Simulation summary

crystal; space group; system; functional; result; experiment
chalcopyrite GaAgSe2; -; (110) face, film 4.3 angstroms in thickness; GGA-PBE; surface energy 0.21 J/m2; -
ordered Ga0.25Al0.75As; Amm2; -; GW (G₀W₀@PBE); theoretical band gap 1.93 eV; Ga0.25Al0.75As (alloy, F-43m): band gap = 2.0 eV (300 K, indirect, Schottky barrier photoresponse)